DFT results

At the r2SCAN+U shifted to the HSE06 gap level, orthorhombic NaZnFe₂(PO₄)₃ (P2₁2₁2₁, #19) shows a n (E ∥ a, λ = 589 nm) of 1.75, a refractive index n along [010] at λ = 589 nm of 1.76 and a c-axis refractive index at 589 nm of 1.77.
At the r2SCAN+rVV10 shifted to the HSE06 gap level, monoclinic Cs₂Li₂CeS₄ (C2/m, #12) shows a refractive index at 589 nm at 6° to the c axis of 2.19, a refractive index n along [010] at λ = 589 nm of 2.40 and a refractive index at 589 nm nearly normal to the bc plane of 2.41.
At the r2SCAN+rVV10 shifted to the HSE06 gap level, rhombohedral CaZnAsI (R3̄m, #166) shows a RI at 589 nm (polarization ⊥ c) of 3.05 and a c-axis refractive index at 589 nm of 2.73.
According to r2SCAN shifted to the HSE06 gap, CsPdAlF6 (Pnma) has a n (E ∥ a, λ = 589 nm) of 1.58, a refractive index n along [010] at λ = 589 nm of 1.52 and a c-axis refractive index at 589 nm of 1.52.
At the r2SCAN shifted to the HSE06 gap level, monoclinic K₂NaRuF₆ (P2₁/c, #14) shows an index of refraction at 589 nm almost perpendicular to the ab-plane of 1.50, a refractive index for 589 nm light polarised at an angle of 21° to the b-axis of 1.51 and a refractive index n at 22° from [100] (λ = 589 nm) of 1.51.
According to r2SCAN shifted to the HSE06 gap with spin–orbit coupling, rhombohedral K₅AgBi₂ (R3̄m, #166) has a RI at 589 nm (polarization ⊥ c) of 3.04 and a c-axis refractive index at 589 nm of 3.53.
According to r2SCAN+U shifted to the HSE06 gap, rhombohedral HgMn₃O₇ (R3̄, #148) has a RI at 589 nm (polarization ⊥ c) of 2.60 and a c-axis refractive index at 589 nm of 2.34.
At the r2SCAN shifted to the HSE06 gap level, AgGaO(SO4) (C2/c) shows an index of refraction for 589 nm light polarized perpendicular to the bc-plane of 1.78, a c-axis refractive index at 589 nm of 1.82 and a refractive index n along [010] at λ = 589 nm of 1.82.